Computed values

| Crystal | Symmetry | Method | Atomic volume [A^3/atom] |
|---|---|---|---|
| LuGaN2 | R-3m, No. 166 | optB88-vdW | 11.7 |
| ordered Hf0.5Zr0.5O2 | I-4m2, No. 119 | DFT (PBEsol) | 14.1 |